Simulation summary

a collision-limit estimate on CCSD(T)//PBE0-D3(BJ) run on gas-phase reaction Ba(OMe)2 → Ba(OMe) + OMe (remark: not checked against measurements) finished: log10 of an upper bound on the high-pressure rate constant in s⁻¹ (200 °C) = -26.0, log10 of an upper bound on the high-pressure rate constant in s⁻¹ (300 °C) = -18.6, log10 of an upper bound on the high-pressure rate constant in s⁻¹ (400 °C) = -13.4
a collision-limit estimate on ωB97M-V//PBE0-D3(BJ) run on the gas-phase reaction WCl5(OiPr) → WCl4(OiPr) + Cl (remark: not checked against measurements) finished: log10 of an upper bound on the high-pressure rate constant in s⁻¹ (200 °C) = -4.8, log10 of an upper bound on the high-pressure rate constant in s⁻¹ (300 °C) = -1.0, log10 of an upper bound on the high-pressure rate constant in s⁻¹ (400 °C) = 1.6
a collision-limit estimate on ωB97M-V//PBE0-D3(BJ) run on gas-phase reaction SeMe(nPr) → SeMe + nPr (remark: not checked against measurements) finished: log10 of an upper bound on the high-pressure rate constant in s⁻¹ (200 °C) = -8.9, log10 of an upper bound on the high-pressure rate constant in s⁻¹ (300 °C) = -4.0, log10 of an upper bound on the high-pressure rate constant in s⁻¹ (400 °C) = -0.6
a collision-limit estimate on ωB97M-V//PBE0-D3(BJ) run on the gas-phase reaction TiF → Ti + F (remark: not checked against measurements; a ground state's spin is unsure) finished: log10 of an upper bound on the high-pressure rate constant in s⁻¹ (200 °C) = -46.4, log10 of an upper bound on the high-pressure rate constant in s⁻¹ (300 °C) = -35.7, log10 of an upper bound on the high-pressure rate constant in s⁻¹ (400 °C) = -28.1